DFT results

| Compound | Space group | System | Method | Result | experiment |
|---|---|---|---|---|---|
| GdPt2Ge2 | #12 | - | DFT (r2SCAN) | bulk modulus K 141 GPa | - |
| Ba3ZnON2 | #123 | - | DFT (r2SCAN) | ion-clamped dielectric constant (r²SCAN) 5.85 | - |
| GdWO4Cl | C2/m | - | r2SCAN+rVV10 | density 5.91 g/cc; E_hull (compound itself excluded from the hull) 0 meV per atom; E_coh per atom 6.46 eV atom⁻¹ | - |
| FeTiTa2O8 | P2 | - | DFT (PBE) | net spin moment 0.00 Bohr magnetons per atom | - |
| C20Sb3O2F5 | #1 | - | r2SCAN+rVV10 | net spin moment 0.00 Bohr magnetons per atom | - |
| ZrMnGa5 | #123 | - | DFT (r2SCAN) | volume 16.6 A^3/atom | - |
| AuCd4 | P-3m1 | - | DFT (r2SCAN) | modulus of rigidity (G) 14 GPa; E-modulus 39 GPa | - |
| La3Ir5Si | #12 | - | DFT (PBE) | volume 19.0 A^3/atom | - |
| RbMoS2 | P-1 | - | r2SCAN+rVV10 | volume 20.4 A^3/atom | - |
| Tl2HfF6 | #189 | - | hybrid DFT (HSE06) | volume 15.7 A^3/atom | - |
| CsZrF5 | #123 | - | DFT (r2SCAN) | density 3.46 g/cc; E_coh per atom 5.32 eV atom⁻¹ | - |
| NaCoGeO4 | #12 | no spin | DFT (r2SCAN) | volume 9.4 A^3/atom | - |
| CrVBr4 | #15 | - | r2SCAN+U+rVV10 | maximum local magnetic moment 3.57 Bohr magnetons; magnetization 0.00 T; ferromagnetic stabilization energy relative to the lowest competing magnetic order -13 meV per magnetic atom | - |
| Sr2BN2(N3) | P2/m | - | hybrid DFT (HSE06) | calculated band-gap energy 1.79 eV | - |
| RbSrCl3 | #148 | - | r2SCAN+rVV10 | formation enthalpy -2.63 eV atom⁻¹ | - |
| HBO2 | Cc | - | DFT (r2SCAN) | formation enthalpy -1.95 eV atom⁻¹ | (HBO2)3 (orthorhombic, Pnma): formation enthalpy = -2368 kJ/mol, or -2.045 eV/atom |